Calculated properties

r2SCAN + SOC run on NaGaCr2O8 (#12), hole transport finished: Seebeck coefficient at 300 K (doping 1e+18 per cm³) = 692 μV/K, Seebeck coefficient at 300 K (doping 1e+19 per cm³) = 494 μV/K, Seebeck coefficient at 300 K (doping 1e+20 per cm³) = 298 μV/K, Seebeck coefficient at 300 K (doping 1e+21 per cm³) = 112 μV/K
r2SCAN+rVV10 and r2SCAN run on TiS2 (#166) finished: mean electronic permittivity = 14.28 [observed: TiS2 (P-3m1): electronic permittivity 13.7 (in the basal plane, infrared reflectivity)]
r2SCAN+U and HSE06 run on Co3V2O8 (Cmc21) finished: largest shear thickness coupling k2 = 0.1 %, largest clamped film e31f = 0.10 C/m², largest harvesting figure = 0.1 GPa
HSE06 + SOC run on BaYGe4N7 (#186), n-type carriers finished: highest power factor over relaxation time (300 K) = 2.1 ×10¹⁰ W/(m K² s), highest power factor over relaxation time (600 K) = 5.9 ×10¹⁰ W/(m K² s), highest power factor over relaxation time (900 K) = 11 ×10¹⁰ W/(m K² s)